First-principles data

Formula; Space group; System; Functional; EA [eV]
tetragonal Ga2SiSe(110) slab; I-42d; film thickness 8.0 Å; LDA; 4.32
rhombohedral Rb2CdSnCl6(10-10) slab; R-3; film thickness 6.6 Å; TASK; 2.09